compound, symmetry, system, method, remark, result
GaRhRuHf, F-43m, (001) plane strained biaxially by +4.5%, DFT-HSE06, -, lowest optical-branch frequency at the BZ center (negative for an imaginary mode) 143.5 cm^-1
NiZnYGe2, I-4m2, -, DFT-PBEsol, -, lowest optical-branch frequency at the BZ center (negative for an imaginary mode) 55.99 cm^-1
In2NAs, P3m1, -, DFT-PBEsol, -, "near-Fermi-level density of states (DOS, window half-width ≈ 0.4 eV) 0.154 states/eV per atom"
InAuAg2, F-43m, -, DFT-PBEsol, -, lowest optical-branch frequency at the BZ center (negative for an imaginary mode) 91.06 cm^-1
CuRuHf2, P4/mmm, -, DFT-HSE06, doubtful: it includes the strain energy of another functional's geometry, E_f -0.5 eV per atom
ordered CuGa0.5Al0.5Se1.5S0.5, P1, -, DFT-PBEsol, -, average electron effective mass 0.10 m₀
NiMnTaTi, F-43m, -, DFT-HSE06, -, polycrystalline Poisson's ratio ν (Hill average) 0.351; v_L (polycrystal) 5.454 km s⁻¹; transverse elastic wave velocity in the polycrystal 2.616 km s⁻¹; Θ_D (elastic) 366.4 K
CdNaCsSe2, I-4m2, -, PET-OMAD-S (machine-learned potential), -, C44 8.71 GPa; polycrystalline Poisson's ratio ν (Hill average) 0.259; v_L (polycrystal) 2.776 km s⁻¹; transverse elastic wave velocity in the polycrystal 1.584 km s⁻¹; Θ_D (elastic) 169.3 K